DFT results

LDA predicts that C₅TiV₄ in R3̄m, No. 166 has a density of states within about 0.2 eV of the Fermi level of 0.434 states/eV per atom.
HSE06 gives C11b AlCr₂ in I4/mmm, No. 139 (at 2 GPa) a volume of 12.1 Å³/atom.
TASK predicts that fcc Ar (remark: doubtful) has a hole mass (harmonic mean over directions) of 4.125 m_e.
r2SCAN gives Ge7S5SeTe in R3m a mean electron mass of 0.28 m_e.
rev-vdW-DF2 gives S₅Se₂TeZr₄ in P3m1, No. 156 (at 8 GPa) a volume of 20.6 Å³/atom.
HSE06 predicts that Be₃S₄Te₂Zn₃ in P3m1, No. 156 has a calculated smallest direct gap of 2.357 eV and a hole mass (harmonic mean over directions) of 0.367 m_e.
HISS gives CrF₆K in R3̄, No. 148 (spins parallel) a net moment of 0.12 μB/atom.
PET-OMat-S (machine-learned potential) gives Pb4ZnSe2Te3 in I4mm a lowest optical phonon at the zone centre (negative if imaginary) of -99.21 cm⁻¹.
HSE06+D3 predicts that C₂H₆Cd in P2₁/c, No. 14 has a lattice constant a of 7.386 Å, a lattice constant b of 7.653 Å, a density of 2.421 g/cm³, a mean distance to the nearest neighbour of 1.208 Å and a β of the conventional cell of 119.2 °.
PBEsol gives BiGaPt₂Zr₂ in I4̄2d, No. 122 (-1% biaxial strain in the (110) plane) a hole mass (harmonic mean over directions) of 0.523 m_e, an energy relative to the unstrained cell of 3.124 meV/atom and a mean in-plane stress, positive in tension of -2.436 GPa.
HSE06 predicts that AuPd₆Pt in P4/mmm, No. 123 (remark: doubtful: it includes the strain energy of another functional's geometry) has an energy of formation of -0.05 eV/atom.
PBEsol predicts that AsP₂S₆Tl in P2₁, No. 4 (on the lattice of TlSbP2S6) has a hole mass (harmonic mean over directions) of 1.293 m_e.